Calculated properties

r2SCAN+rVV10 run on Bi₂ZrLu (space group P3̄m1) finished: volume = 28.3 Å³/atom
DFT (PBEsol) run on Bi₂InCuCs₂ (space group Ibam) finished: magnetic moment = 0.00 μB/atom